Simulation summary

DFT-HSE06 gives Bi incorporated on the S sublattice (BiS) in hawleyite (cadmium sulfide) a shortest Bi–S separation, defect charge +5 of 2.55 angstrom, a Bi displacement from the ideal lattice site, charge state +5 of 1.97 angstrom, a shortest Bi–S separation, defect charge +3 of 2.63 angstrom, a Bi displacement from the ideal lattice site, charge state +3 of 1.45 angstrom, a shortest Bi–Cd separation, defect charge +1 of 2.81 angstrom and a Bi displacement from the ideal lattice site, charge state +1 of 0.04 angstrom.

HSE06 on r²SCAN geometries predicts that an In atom (bonded to 6 O; 3.56 Å from the defect) at interstitial H (charge -1; as a hydroxyl; nearest metals Zn at 2.6 Å, Zn at 2.6 Å, Zn at 2.6 Å, Ga at 2.6 Å and Zn at 2.8 Å) in a-InGaZnO (In:Ga:Zn = 1:3:6) (remark: such values missed their lab check, which had only other elements; a learned potential made the glass; it may ionize in a larger cell; metals trap two of the electrons, and in HSE06 such forms are almost never as stable as charge +1; includes a lasting rearrangement of the glass) has a ¹¹⁵In quadrupolar coupling constant C_Q of -274 MHz.

rev-vdW-DF2 predicts that the reaction Co(acac)3* → Co(CH3C(O)CHC(CH2)O)(acac)2* + H* on Si-terminated CoSi2(111) precovered with 2.0 N(CH3)2 per nm² (1.49 nm² cell, acac: acetylacetonate) (remark: this method missed its lab check on clean surfaces' barriers) has an activation energy from the adsorbed reactant of 1.38 eV and a transition-state level on the energy profile, with the gas-phase reactant as zero of 0.41 eV.

DD-r²SCAN predicts that a substitutional Ir dopant (IrSi) in Si (silicon) (overall spin moment 1 μB when the defect charge is 0, 0 μB when it is -1) has a total mass-weighted distortion ΔQ (0/-1) of 2.12 amu^½ Å and a largest single-atom relaxation between charge states 0 and -1 of 0.11 angstrom.

DFT-PBEsol gives amorphous Ru$_{36}$Al$_{54}$O$_{10}$ (a-Ru$_{36}$Al$_{54}$O$_{10}$) (formed by rapid cooling of the melt) (remark: its elements have begun to separate, so it may depend on the cell's size; a learned potential made the glass) a minimum O–O pair distance r$_{min}$ of 2.44 angstrom, a min. O-to-Ru NN distance of 2.21 angstrom, a min. O-to-Al NN distance of 1.74 angstrom, a minimum Ru–Ru pair distance r$_{min}$ of 2.33 angstrom, a min. Ru-to-Al NN distance of 2.30 angstrom and a minimum Al–Al pair distance r$_{min}$ of 2.49 angstrom.

PBEsol ΔSCF on r²SCAN+rVV10 geometries gives a surface Hf atom (bonded to 5 O and F, and to F of the adsorbate; 3.3 Å below the adsorbate-free surface's top heavy atom) beside intact adsorbed SiF4 on HfO$_{2}$ (amorphous, 6.7 surface F per nm²) (at a coverage of 0.84/nm²) (remark: its lab check passed, but had no case like this; one small patch, and a learned potential made the glass; the surface is metastable, as it has a lower form; its calibration, in a metal, may not carry over; a bond of the surface opens; less sure for a transition metal in a compound) a Hf 4f7/2 core ionization energy (relative to the vacuum level of the surface with no adsorbate, calibrated using one experimental peak) of 22.16 eV.

DFT-HSE06 gives an N dangling bond (backed by two Si) near the interface of SiO2 on Si3N4 (model 2) (1.6 Å deep in a-Si$_{3}$N$_{4}$, measured from interface 2) (remark: one site in one model; shallow levels aren't counted) a lowest-formation-energy charge state with the Fermi level at the valence band edge of amorphous Si$_{3}$N$_{4}$ of 0.00 e and a q at E$_{F}$ = E$_{CBM}$ of amorphous Si$_{3}$N$_{4}$ of -1 e.

PBEsol ΔSCF on r²SCAN+rVV10 geometries predicts that a C atom (bonded to H, 2 C and Ru; one of 10 alike) of intact adsorbed RuCp2 on clean a-Al$_{2}$O$_{3}$ slab (at a coverage of 0.90/nm²) (remark: its lab check passed, but had no case like this; one small patch, and a learned potential made the glass; a bond of the surface opens) has a C 1s core ionization energy (relative to the vacuum level of the surface with no adsorbate, calibrated using one experimental peak) of 291.87 eV.

r²SCAN molecular dynamics gives the Sb knock-on in GaSb (gallium antimonide) (F$\bar{4}$3m, #216) (E$_{PKA}$ = 14.3 eV, one run, T = 0 K, 144 atoms, CN = 4 (Ga), initial velocity along [-0.2 -1 -0.57], 29° off the PKA→bonded neighbor vector, impact parameter b = 1.3 Å to Ga 2.3 Å ahead) a potential energy increase ΔU with respect to the ideal lattice after 78.31 fs of 7.06 eV, a potential energy increase ΔU with respect to the ideal lattice after 115.21 fs of 9.80 eV, a potential energy increase ΔU with respect to the ideal lattice after 175.62 fs of 11.41 eV, a potential energy increase ΔU with respect to the ideal lattice after 258.12 fs of 11.56 eV, a potential energy increase ΔU with respect to the ideal lattice after 385.62 fs of 8.98 eV and a potential energy increase ΔU with respect to the ideal lattice after 573.12 fs of 8.23 eV.

r²SCAN+rVV10 on rev-vdW-DF2 geometries predicts that an ordered monolayer of the phosphonic acid C8H19O3P (R-PO(OH)2 → RPO3* + H2, R = octyl) on clean NiAl(110) surface (remark: not checked against measurements; a small difference, which magnifies errors; at one density or more, the molecules pull a cation off the surface, and may etch it) has an energy change per molecule added on taking the packing density from 3.46 to 4.33 per nm² (negative if energy is released) of -0.1 eV.

PBEsol on HSE06 geometries gives Fe incorporated on the Ge sublattice (FeGe) in rutile germanium dioxide (P4$_{2}$/mnm, #136) (charge -1, spin 5/2, about D2h symmetry, nucleus: Ge with 6 O at 1.83 to 1.92 Å, 3.44 Å from the atom with the most spin, mean of 4 alike) (remark: the isotropic part lacks core polarization) a ⁷³Ge isotropic HF parameter a of -1.69 MHz and a ⁷³Ge axial hyperfine parameter b (defined by A∥ = a + 2b) of -0.10 MHz.

r²SCAN+rVV10 predicts that O-covered Ag(111) at a coverage of 4.6 O atoms/nm², starting from the clean surface (in-plane supercell area: 0.86 nm2) (remark: a rebuilt layer, which a real surface needn't reach) has a Q$_{Bader}$ (mean, before modification) of surface Ag that ends up bonded to 1 added O of -0.02 e, a mean QTAIM (Bader) atomic charge of surface Ag in the modified surface, 1 added O attached of 0.22 e, a mean Ag–Ag back-bond length before modification, for back bonds that stay intact, surface Ag bonded to 1 of the added O of 2.881 angstrom and a mean bond distance from surface Ag carrying 1 added O to its back-bonded Ag neighbours, intact bonds, after modification of 2.863 angstrom.